Computed values

Sc2V3C5 [C2/m] | DFT-PBE | formation energy: -0.4 eV/atom
KIF5(HF2) [Amm2] | DFT (r2SCAN) | formation energy: -2.0 eV/atom